monoclinic HgZnCd$_2$Te$_4$ (Pm) / Stillinger-Weber (force field) / G$_{VRH}$ 18.73 GPa / VRH-averaged elastic modulus E 49.36 GPa / maximum zone-centre vibrational frequency of the computational cell 255.5 cm⁻¹ / mixing energy relative to CdHgTe$_2$ and CdZnTe$_2$ in the Pmc21 structure 4.390 meV per atom / ν (Hill average) 0.318 / longitudinal sound velocity v$_l$ (polycrystalline) 3.308 km/s
trigonal FeNb$_2$ (P-3m1) / MACE-MPA-0 (machine-learned potential) / G$_{VRH}$ 51.88 GPa / VRH-averaged elastic modulus E 143.1 GPa / elastic stiffness constant C$_{11}$ 254.7 GPa / elastic stiffness constant C$_{12}$ 153.3 GPa / elastic stiffness constant C$_{13}$ 169.8 GPa / elastic stiffness constant C$_{33}$ 279.1 GPa
orthorhombic ZnAgSr$_2$ (Amm2) / MACE-MPA-0 (machine-learned potential) / G$_{VRH}$ 13.03 GPa / VRH-averaged elastic modulus E 32.91 GPa / ν (Hill average) 0.263 / longitudinal sound velocity v$_l$ (polycrystalline) 2.995 km/s / transverse elastic wave velocity in the polycrystal 1.698 km/s / Debye temperature Θ$_D$ from the average sound velocity 177.0 K
tetragonal SnCaTe$_2$ (P4/mmm) / PET-OMat-S (machine-learned potential) / G$_{VRH}$ 21.22 GPa / VRH-averaged elastic modulus E 53.68 GPa / elastic stiffness constant C$_{11}$ 66.08 GPa / elastic stiffness constant C$_{12}$ 37.54 GPa / elastic stiffness constant C$_{13}$ 9.82 GPa / elastic stiffness constant C$_{33}$ 95.89 GPa
tetragonal LuLaH$_4$ (P4/mmm), m/n superlattice, m = 1, n = 1 / PET-OMat-S (machine-learned potential) / G$_{VRH}$ 47.66 GPa / VRH-averaged elastic modulus E 118.2 GPa / ν (Hill average) 0.240 / longitudinal sound velocity v$_l$ (polycrystalline) 4.469 km/s / transverse elastic wave velocity in the polycrystal 2.615 km/s / Debye temperature Θ$_D$ from the average sound velocity 370.8 K
CuPd2In3 (P4/mmm) / PET-MAD-S 1.6 (machine-learned potential) / G$_{VRH}$ 24.36 GPa / VRH-averaged elastic modulus E 67.89 GPa / elastic stiffness constant C$_{11}$ 117.5 GPa / elastic stiffness constant C$_{12}$ 101.1 GPa / elastic stiffness constant C$_{13}$ 98.11 GPa / elastic stiffness constant C$_{33}$ 124.2 GPa
trigonal SnCaSeO$_6$ (P312) / SevenNet-l3i5 (machine-learned potential) / G$_{VRH}$ 44.95 GPa / VRH-averaged elastic modulus E 117.1 GPa / elastic stiffness constant C$_{11}$ 220.3 GPa / elastic stiffness constant C$_{12}$ 109.1 GPa / elastic stiffness constant C$_{13}$ 52.03 GPa / elastic stiffness constant C$_{33}$ 107.1 GPa
tetragonal Al$_3$CoCr$_2$ (P4/mmm) / MACE-MPA-0 (machine-learned potential) (remark: not the ground state) / G$_{VRH}$ 66.10 GPa / VRH-averaged elastic modulus E 167.6 GPa / elastic stiffness constant C$_{11}$ 169.6 GPa / elastic stiffness constant C$_{12}$ 75.63 GPa / elastic stiffness constant C$_{13}$ 110.5 GPa / elastic stiffness constant C$_{33}$ 155.8 GPa
tetragonal ZnAu$_2$GeTe$_4$ (I-42m) / PET-MAD-S 1.6 (machine-learned potential) / G$_{VRH}$ 15.46 GPa / VRH-averaged elastic modulus E 42.10 GPa / elastic stiffness constant C$_{11}$ 61.63 GPa / elastic stiffness constant C$_{12}$ 44.19 GPa / elastic stiffness constant C$_{13}$ 44.73 GPa / elastic stiffness constant C$_{33}$ 66.39 GPa
rhombohedral Zr$_2$BiNaO$_6$ (R3) / SevenNet-0 (machine-learned potential) / G$_{VRH}$ 53.54 GPa / VRH-averaged elastic modulus E 135.8 GPa / elastic stiffness constant C$_{11}$ 188.7 GPa / elastic stiffness constant C$_{12}$ 77.34 GPa / elastic stiffness constant C$_{13}$ 56.00 GPa / elastic stiffness constant C$_{33}$ 138.3 GPa
rhombohedral In$_4$PBiSb$_2$ (R3m) / PET-MAD-S 1.6 (machine-learned potential) / G$_{VRH}$ 20.98 GPa / VRH-averaged elastic modulus E 54.38 GPa / elastic stiffness constant C$_{11}$ 75.74 GPa / elastic stiffness constant C$_{12}$ 29.65 GPa / elastic stiffness constant C$_{13}$ 26.57 GPa / elastic stiffness constant C$_{33}$ 83.26 GPa
tetragonal Li$_2$Be$_2$PBi (P4mm) / PET-OMAD-S (machine-learned potential) / G$_{VRH}$ 21.28 GPa / VRH-averaged elastic modulus E 55.72 GPa / elastic stiffness constant C$_{11}$ 104.1 GPa / elastic stiffness constant C$_{12}$ 30.41 GPa / elastic stiffness constant C$_{13}$ 24.44 GPa / elastic stiffness constant C$_{33}$ 76.84 GPa
orthorhombic GaInBAs$_3$ (Imm2) / PET-MAD-S 1.6 (machine-learned potential) / G$_{VRH}$ 43.79 GPa / VRH-averaged elastic modulus E 110.3 GPa / ν (Hill average) 0.259 / empirical Vickers hardness estimate 6.613 GPa / longitudinal sound velocity v$_l$ (polycrystalline) 4.944 km/s / transverse elastic wave velocity in the polycrystal 2.819 km/s
ordered In₀.₆Ga₀.₂Al₀.₂P (R3m, #160) / PET-MAD-S 1.6 (machine-learned potential) / G$_{VRH}$ 36.06 GPa / VRH-averaged elastic modulus E 92.26 GPa / elastic stiffness constant C$_{11}$ 123.3 GPa / elastic stiffness constant C$_{12}$ 45.97 GPa / elastic stiffness constant C$_{13}$ 37.08 GPa / elastic stiffness constant C$_{33}$ 140.0 GPa
monoclinic KHBr$_2$ (C2/c) / GGA-PBEsol / G$_{VRH}$ 3.26 GPa / VRH-averaged elastic modulus E 8.73 GPa / ν (Hill average) 0.338 / longitudinal sound velocity v$_l$ (polycrystalline) 2.218 km/s / transverse elastic wave velocity in the polycrystal 1.097 km/s
monoclinic Bi$_2$Se$_2$IBr (Pm) / MACE-MPA-0+D3(BJ) (machine-learned potential) / G$_{VRH}$ 10.01 GPa / VRH-averaged elastic modulus E 26.32 GPa / ν (Hill average) 0.315